{"compound": "substitutional Ga on the Al site near the interface of Al2O3 on GaN(0001)", "system": "interface 2, GaN (000-1) (N face)/amorphous Al2O3, d = 3.1 Å into the Al2O3, site bonded to 4 O atoms", "method": "TASK", "remark": "one site in one model; shallow levels aren't counted", "stable charge state for EF from EV to EC in GaN [e]": 0.00}
{"compound": "Mg on Ga's site with added H near the interface of Si3N4 on the polar faces of GaN", "system": "Si3N4/GaN interface 1, gallium-polar (0001) orientation of the GaN, 5.9 Å into the GaN", "method": "HSE06", "remark": "one site in one model; shallow levels aren't counted", "stable charge state for EF from EV to EC in GaN [e]": 0.00}
{"compound": "Ga dangling bond with three N back-bonds where Zn replaces the Ga, near the SiO2/GaN interface on the polar faces", "system": "SiO2/GaN interface 1, gallium-polar (0001) orientation of the GaN, 0.6 Å into the GaN", "method": "r²SCAN", "remark": "one site in one model; shallow levels aren't counted", "stable charge state for EF from EV to EC in GaN [e]": 0.00}
{"compound": "Si-for-Ga substitution near the interface of pseudomorphic Al0.25Ga0.75N on GaN(0001)", "system": "Al0.25Ga0.75N/GaN interface 1, gallium-polar (0001) orientation of the GaN, 3.6 Å into the GaN", "method": "HSE06", "remark": "one site in one model; shallow levels aren't counted", "stable charge state for EF from EV to EC in GaN [e]": 1}